Benchmark for EuNi4B (P6/mmm)

### Lattice constant c
| source | value | notes |
|---|---|---|
| PBE+U | 6.849 Å | calculated |
| experiment | 6.947 Å | 298 K |

### Lattice constant a
| source | value | notes |
|---|---|---|
| PBE+U | 5.115 Å | calculated |
| experiment | 4.989 Å | 298 K |